Calculations on tetragonal ordered CuSn0.5Si0.5P2 (I-4) with MACE-MPA-0 (machine-learned potential) (remark: without LO-TO splitting) yield a highest phonon wavenumber at q = 0 (without LO–TO splitting) of 363 cm⁻¹. With DFT (PBEsol), we obtain for hexagonal KCuTe (P-6m2) (remark: without LO-TO splitting) a highest phonon wavenumber at q = 0 (without LO–TO splitting) of 188 cm⁻¹. With rVV10, we obtain for monoclinic InAlSe2Te (Cm) (+1.6% biaxial strain in the (001) plane) (remark: without LO-TO splitting) a highest phonon wavenumber at q = 0 (without LO–TO splitting) of 287 cm⁻¹. With DFT (PBEsol), we obtain for trigonal Si6GeC5 (P31m) (+4.5% shear strain between [1-100] and [0001]) (remark: without LO-TO splitting) a highest phonon wavenumber at q = 0 (without LO–TO splitting) of 810 cm⁻¹.